First-principles data

Formula & Case & Functional & Remark & Segregation energy from an interstitial site in bulk RuAl (negative if bound) (mean per solute atom) [eV] \\
\hline
Cl in the asymmetric 52.2° Σ75 GB with boundary planes (3 $\bar{4}$ 0) and (2 $\bar{1}$1 10) in CsCl-structure RuAl & lowest arrangement found, 3.0 solute atoms per nm² & GGA-PBEsol & not checked against measurements; the solute changed the boundary's structure; counted from an added atom in the bulk, though it's lower there on a host's site; a lower structure may exist & -4.34 \\